First-principles data

PBEsol predicts that RbAgC2N2 in R-3m has a C13 of 13.07 GPa, a C33 of 49.25 GPa, a C44 of 0.42 GPa, a median optical transition energy of 8.558 eV and a VRH Poisson's ratio of 0.415.
PBEsol gives MoNiV2 in P4/mmm a C13 of 190.8 GPa, a C33 of 316.3 GPa, a C44 of 89.11 GPa, a VRH Poisson's ratio of 0.338, a polycrystalline longitudinal sound velocity of 6.418 km/s and a polycrystalline shear wave velocity of 3.175 km/s.
PBEsol gives BiCsInNa in R3m a C13 of 7.30 GPa, a C33 of 19.30 GPa, a C44 of 7.80 GPa, a VRH Poisson's ratio of 0.311, a polycrystalline longitudinal sound velocity of 2.146 km/s and a polycrystalline shear wave velocity of 1.123 km/s.
r2SCAN gives H4PdSr2 in I4/mmm a C13 of 22.50 GPa, a C33 of 78.01 GPa, a C44 of 13.88 GPa, a VRH Poisson's ratio of 0.277, a polycrystalline longitudinal sound velocity of 3.912 km/s and a polycrystalline shear wave velocity of 2.172 km/s.